Q: What does r2SCAN+rVV10 give for InNi<sub>2</sub>Zr<sub>2</sub> (Cmmm, orthorhombic)?
A: The density of states within about 0.2 eV of the Fermi level is 0.631 states/eV per atom.